compound, space group, case, theory, remark, result
gaseous CoCp(CO)2, -, name: dicarbonyl(cyclopentadienyl)cobalt, binary-encounter-Bethe (BEB) theory on G0W0 levels//ωB97X-D3(BJ), not checked against measurements, total cross section for ionization by electron impact at 50 eV 19.3 Å²; total cross section for ionization by electron impact at 70 eV 21.2 Å²; total cross section for ionization by electron impact at 100 eV 21.4 Å²; total cross section for ionization by electron impact at 200 eV 18.2 Å²; total cross section for ionization by electron impact at 500 eV 11.4 Å²; total cross section for ionization by electron impact at 1000 eV 7.14 Å²
bare Pt(111), -, "reaction NMe2* → MeN=CH2* + H* (ligand's decomposition on a metal; following HNMe2 → NMe2* + H), 1.07 nm² cell", r2SCAN+rVV10, not checked against measurements; its electronic state is in doubt, energy of reaction -0.51 eV
interstitial H near the interfaces of ZrO2 over SiO2 on Si(001), -, "at 0.7 Å from interface 2 into a-SiO2 (first a-SiO2/ZrO2 interface), q = +1: bonded to 1 O, q = -1: bonded to 1 Zr", HISS, one site in one model; shallow levels aren't counted; its depth differs with its charge, stable charge state at the Si VBM 1 e; charge state of lowest formation energy at the Si conduction band minimum -1 e
β-ZrF4(100) plus one ZrF4 formula unit, -, "reaction ZrH2* + F* + H2(g) → ZrH3* + HF(g) at the added Zr atom (originally bonded to 6 F), surface unit cell of 1.54 nm²", r2SCAN+rVV10, not checked against measurements, energy change on ligand uptake 2.09 eV
F⁻ attack on Si(SiH3)3–H (molecular model of silicon) in water with rupture of the Si–H bond, -, "no added explicit water, 1 mol L⁻¹ etchant, associative reaction path", PBE0-D3(BJ)/SMD//B3LYP-D4, "this method missed its lab check; rough, as its top isn't a saddle; with so few waters the barrier may be far off", Gibbs energy of activation at 25 °C taken as the largest increase from the reactants or any preceding minimum 102.9 kJ mol⁻¹; common logarithm of the transition-state theory (TST) rate per bond per second in 1 molar etchant at 25 °C -5.2
gaseous SbCl3(NHMe2), -, name: trichloro(dimethylamine)antimony, binary-encounter-Bethe (BEB) theory on G0W0 levels//ωB97X-D3(BJ), not checked against measurements, total cross section for ionization by electron impact at 10 eV 0.0849 Å²; total cross section for ionization by electron impact at 12 eV 0.952 Å²; total cross section for ionization by electron impact at 15 eV 4.02 Å²; total cross section for ionization by electron impact at 20 eV 9.66 Å²; total cross section for ionization by electron impact at 30 eV 17.3 Å²; total cross section for ionization by electron impact at 50 eV 23.1 Å²
"SiO2(101) (α-cristobalite, 4.9 single silanols/nm²)", -, "band of the O-H stretch of hydrogen-bonded OH bonded to Hf and Si (one mode per cell) at the reacting site before the step O-HfBr3* + H2O → O-HfBr2(OH)* + HBr (earlier: HfBr4 binds at O-H and loses Br as HBr), 1.6 nm² supercell", DFT-PBEsol, not checked against measurements, "infrared intensity I⊥ (per cell, field perpendicular to the surface plane) 2.6 km/mol"
polar o-phase of Hf0.5Zr0.5O2 (Pca2₁), -, "biaxially strained (+3%) (011) film, single Hf16Zr16O64 SQS, coherent polarization reversal, O-crossing path through Pbcm (cation planes traversed)", DFT (r2SCAN), not checked against measurements, polarization switching barrier 161.0 meV per formula unit; half of the polarisation reversal 2P_s along the c-axis 76.6 μC/cm2
adatom of Zr on free-standing monolayer ZrNCl (β), -, -, r2SCAN+rVV10, "a shallow level, mostly set by the cell's size; depends on the cell's size; the same atoms are lower as another defect; such values missed their lab check", (+/0) thermodynamic transition level above the valence band edge 1.81 eV; (+/0) thermodynamic transition level below the conduction band edge 0.38 eV; ε(+1/0) − E_vac -5.14 eV
atomic N adsorbed on Rh(111) precovered with 1.9 (EtCp) per nm², -, 1.57 nm² cell, rev-vdW-DF2, -, net Bader charge of the adsorbate -0.72 e; ΔΦ_ads 0.04 eV; highest unscaled harmonic adsorbate frequency ω_max 522 cm^-1
reaction star-C4* → CCC* + C* on Al/Co-terminated CoAl(110), -, star-C4: three bare carbon atoms around a fourth, harmonic transition-state theory on optB88-vdW//rev-vdW-DF2, the same calculation in rev-vdW-DF2 missed its lab check on barriers; the program warned about an electronic state, "log10 kb (s⁻¹ per site, unit coverages) at 300 °C -4.5"
HfO2, Pca21, "Si on Hf's site, net spin 1 μB at charge +1 and 0 μB at charge 0", DD-r2SCAN, -, total mass-weighted distortion ΔQ (+1/0) 4.44 amu^½ Å; maximum displacement of any atom between the q = +1 and q = 0 geometries 0.37 Å